Simulation summary

amorphous Ga-Zn-O with Ga:Zn = 1:1, O atom (bonded to 2 Ga and 1 Zn; 2.64 Å from the defect) at an O vacancy (charge +2; the missing O was bonded to 2 Ga and 1 Zn; nearest metals Ga at 1.7 Å, Ga at 2.0 Å, Zn at 2.3 Å, Ga at 2.6 Å and Ga at 2.7 Å) by DFT (r2SCAN) (remark: such values missed their lab check; a learned potential made the glass) -> quadrupole coupling C_Q of ¹⁷O 5.70 MHz, field-gradient asymmetry η 0.27
the reaction Ir(CH2CHCHCH2)(Cp)* → Ir(CH2CHCHCH2)* + (Cp)* on Ir(211) precovered with 7.7 O per nm², 1.82 nm² cell by RPBE//rev-vdW-DF2 (remark: the barrier may be too high, as the path starts above the reactants' lowest state; DFT didn't follow the whole path; the reactant is unbound in this method, so this means little) -> activation barrier from the adsorbed reactant 2.75 eV
β-Si3N4(0001) covered with NH2 (6.0 nm⁻²) and NH (6.0 nm⁻²), band of the free N-H stretch of hydrogen-bonded NH2 bonded to Hf and Si (one mode per cell) at the reacting site after the step N-HfCl2(NH2)* + NH3 → N-HfCl(NH2)2* + HCl (earlier: HfCl4 binds at N-H and loses Cl as HCl, then NH3 replaces the grafted group's Cl with NH2, releasing HCl), A_cell = 1.5 nm² by rev-vdW-DF2 (remark: such values missed their lab check in r2SCAN+rVV10; the product may have lower forms) -> harmonic wavenumber 3351 cm-1
NH2/H-terminated GaN(10-10) (one NH2 on each top-layer Ga, one H on each top-layer N), surface Ga atom (bonded to 3 N, and to N of the adsorbate; 1.8 Å below the adsorbate-free surface's top heavy atom) beside the adsorbed product of the step NH2* + N2H4 → NHNH2* + NH3, 1.01 nm⁻² coverage by r2SCAN ΔSCF on r2SCAN+rVV10 geometries (remark: its lab check passed, but had no case like this; its calibration, in a metal, may not carry over; the product may have lower forms) -> core-level Ga 2p3/2 binding energy (from the vacuum level of the adsorbate-free surface, calibrated to one measured line) 1121.13 eV
TiN (Fm-3m), (243) surface, unreconstructed, vicinal to N-ended (111), lowest-energy edge termination in PBEsol at midway chemical potentials, whose least coordinated atom is N with 3 neighbours, with 1 fewer N atom per period than the crystal and its terraces would have by r2SCAN+rVV10 on rescaled PBEsol geometries (remark: not checked against measurements) -> work function 5.1 eV; vs experiment: TiN (Fm-3m): work function 3.75 eV
Ti(C4H4O6)(H2O)4⁺ (aq), octahedral, doublet, ligand bound by 1 alcohol O and 1 carboxyl O, protonated at alcohol O and carboxyl O; ligand, in any protonation state: L-tartrate by ωB97M-V/SMD//B3LYP-D4 with no outer waters -> intrinsic atomic orbital charge on Ti 1.40 e, intrinsic atomic orbital charge on the L-tartrate ligand -1.11 e, mean intrinsic atomic orbital charge per water ligand 0.18 e, intrinsic atomic orbital charge on the most positive H 0.445 e, spin population on Ti 0.99
hexagonal rhenium (P63/mmc, #194), (10-10)-oriented surface, 16.7 Å thick slab, relaxed (1×1) surface, cleaved between atomic layers 1.59 Å apart, Re atom 0.66 Å below the topmost atom by DFT (r2SCAN) (remark: in r2SCAN the structure is unstable, or nearly so, even before it's strained) -> outward displacement from the bulk site 0.00 Å, lateral displacement from the bulk site 0.00 Å, Bader charge -0.02 e, shortest Re-Re distance 2.704 Å
tetragonal ZnMgSe2 (P-4m2, #115), lanthanum incorporated on the zinc sublattice, ordered alloy, chemical potentials referenced to the elemental phases by rev-vdW-DF2 with HSE06 band edges (remark: not converged with the cell's size; not checked against measurements) -> formation energy with Fermi level in mid gap -1.62 eV, most stable charge with Fermi level in mid gap 1 e
rock-salt magnesia, titanium incorporated on the magnesium sublattice, charge 0, spin 1, about C2h symmetry, nucleus: O with 5 Mg at 2.07 to 2.12 Å and 1 Ti at 2.14 Å, 2.14 Å from the atom with the most spin, mean of 4 alike by PBEsol on HSE06 geometries -> isotropic ¹⁷O hyperfine coupling a 1.62 MHz, axial ¹⁷O hyperfine coupling b (A∥ = a + 2b) -2.10 MHz, quadrupole coupling eQVzz/h of ¹⁷O 0.64 MHz, net spin on the atom (in its Voronoi cell) 0.036 electrons
m-hafnium dioxide, palladium incorporated on the hafnium sublattice, charge -3, spin 1/2, about C1 symmetry, nucleus: O with 3 Hf at 2.11 to 2.16 Å and 1 Pd at 2.26 Å, 2.26 Å from the atom with the most spin by DD-PBE0 on HSE06 geometries -> isotropic ¹⁷O hyperfine coupling a -54.2 MHz, axial ¹⁷O hyperfine coupling b (A∥ = a + 2b) -12.1 MHz, quadrupole coupling eQVzz/h of ¹⁷O 1.33 MHz, net spin on the atom (in its Voronoi cell) 0.071 electrons
β-PbF2 (111) facet, reaction Pb* + F* + SiBr4(g) → PbBr* + SiFBr3(g) at a top Pb atom (originally bonded to 7 F), A = 1.35 nm² per surface cell by ωB97M-V//r2SCAN+rVV10 (remark: not checked against measurements; may include a rearrangement of the surface) -> reaction energy of the ligand's uptake -1.16 eV
4H-silicon carbide (P63mc, #186), magnesium incorporated on the silicon sublattice adjacent to vanadium incorporated on the silicon sublattice, 4H polytype, charge -2, spin 1/2, on the quasi-cubic site of Si and the quasi-cubic site of Si, about C1 symmetry, nucleus: Si with 4 C at 1.82 to 1.90 Å, 3.05 Å from the atom with the most spin by r2SCAN on HSE06 geometries -> net spin on the atom (in its Voronoi cell) 0.005 electrons
gaseous GeH3(NiPr2), name: (diisopropylamino)germane by G0W0@ωB97X-D3(BJ)//ωB97X-D3(BJ) (remark: not checked against measurements) -> binding energy of occupied level 17 (counted from the highest, with levels of like energy grouped) 22.3 eV, binding energy of occupied level 18 (counted from the highest, with levels of like energy grouped) 23.2 eV, binding energy of occupied level 19 (counted from the highest, with levels of like energy grouped) 24.9 eV, binding energy of occupied level 20 (counted from the highest, with levels of like energy grouped) 27.5 eV
amorphous In-Ga oxide (In:Ga = 3:1), In atom (neighbours O at 2.10, 2.13, 2.14, 2.22 and 2.24 Å; H at 1.97 Å; nearest metal In at 3.15 Å; 1.97 Å from the defect) at an O vacancy holding one H (charge +1; as H on metal; the missing O was bonded to 3 In; nearest metals In at 2.2 Å, In at 2.5 Å, In at 2.6 Å, In at 2.8 Å and Ga at 3.0 Å) by LAK ΔSCF on r2SCAN geometries (remark: not checked against measurements; a learned potential made the glass; without the cell's charged background, about 0.2 eV higher per unit of positive charge) -> core-level In 3d binding-energy shift (relative to its element's mean in the defect-free film) -0.16 eV
Co(CO)4 adsorbed on Si-terminated CoSi2(111) precovered with 5.4 CH3 per nm², 1.12 nm² cell by r2SCAN+rVV10//rev-vdW-DF2 (remark: the same calculation in rev-vdW-DF2 missed its lab check on clean surfaces; the surface itself rearranges) -> adsorption energy (negative if bound) -1.96 eV, change in adsorption energy from the clean surface (positive if weaker) 0.11 eV
TiTaN2 (I41/amd), Fe migration by the vacancy mechanism, an ordered alloy, on N's site, paired with a vacancy of N by RPBE on r2SCAN geometries (remark: the same calculation in r2SCAN missed its lab check) -> activation energy of diffusion at a fixed vacancy concentration 1.73 eV